When orthorhombic Hf4CoRu3 (Pmmm) is calculated with DFT (r2SCAN), the compression modulus is 192 GPa.
When tetragonal La2SbN (P4/nmm) is calculated with r2SCAN+rVV10, the optical absorption per unit volume of a small spherical particle in water between 400 and 700 nm is 8.4 μm²/μm³ and the optical absorption per unit volume of a small spherical particle in water between 700 and 1350 nm is 2.5 μm²/μm³.
We ran DFT (r2SCAN) on orthorhombic Ca4PdCu3 (Pmm2) (remark: metallic, and in good metals electrons carry most of the heat) and found that its Pugh ratio (K/G) is 1.99, its longitudinal wave velocity is 4.22 km/s, its shear-wave speed cs is 2.32 km/s, its average sound velocity is 2.58 km/s, its θ_Debye is 268 K and its minimum lattice thermal conductivity κ_min is 0.60 W/mK.
We ran r2SCAN+U on monoclinic Li4CoSiO6 (C2) and found that its density-of-states mass of conduction electrons is 6.6 m_0, its effective DOS Nc (T = 300 K) is 4.3e+20 cm⁻³, its separation between the lowest conduction band and the next one of the same spin is 0.63 eV, its energy offset to the CBM of the other spin channel is 0.31 eV, its effective mass of holes is 2.4 m_0 and its DOS effective mass m*_DOS (holes) is 1.9 m_0.
We ran DFT (r2SCAN) on monoclinic Co2Ni2Ir (C2/m) and found that its 450 nm reflectance is 63 %, its 550 nm reflectance is 64 %, its 633 nm reflectance is 66 % and its 650 nm reflectance is 66 %.
When orthorhombic CsFe2F6 (Pnma) is calculated with r2SCAN+U, the compression modulus is 41 GPa.
When monoclinic Cs3Y2PaSe6 (C2/m) is calculated with r2SCAN+rVV10, the theoretical band gap in the presence of spin-orbit coupling is 0.00 eV.
We ran DFT (r2SCAN) on monoclinic Y4Ni4Ga (C2/m) and found that its mean Y Bader volume is 16.8 Å³, its mean Ni Bader volume is 21.3 Å³ and its mean Ga Bader volume is 20.6 Å³.
When Sc5Ni2RhIn2 (P4/mbm) is calculated with DFT (r2SCAN), the maximum ρλ over the transport axes is 24.3 ×10⁻¹⁶ Ω m².
When monoclinic ScAu (P21/m) is calculated with DFT (r2SCAN), the mean Sc Bader volume is 11.3 Å³ and the mean Au Bader volume is 28.5 Å³.
We ran DFT (r2SCAN) on orthorhombic Sc2ZrN (Immm) and found that its electronic DOS at the Fermi energy is 0.77 per eV per atom.
When Cs4EuBr6 (R-3c) is calculated with hybrid DFT (HSE06), the theoretical min. direct gap is 3.18 eV.
We ran r2SCAN+rVV10 on monoclinic Cu2ScTe3 (C2/m) and found that its number of electrons in occupied 3d states per Cu atom is 9.8, its occupied Cu 3d band center relative to the Fermi level is -2.62 eV, its number of electrons in occupied 3d states per Sc atom is 1.8, its occupied Sc 3d band center relative to the Fermi level is -2.09 eV, its number of electrons in occupied 5s states per Te atom is 1.8 and its occupied Te 5s band center relative to the Fermi level is -11.15 eV.
When orthorhombic La3Rh2Pt2Ge4 (Immm) is calculated with DFT (r2SCAN), the compression modulus is 120 GPa.
When monoclinic Na2TmYTe4 (P2/m) is calculated with r2SCAN+rVV10 (remark: 4f levels left out), the E_above_hull is 1 meV per atom, the ρ is 5.51 g/cm³ and the formation energy per atom including spin-orbit coupling is -1.547 eV atom⁻¹.
We ran r2SCAN+U on hexagonal Ni2Mo3O8 (P63mc) and found that its K is 189 GPa.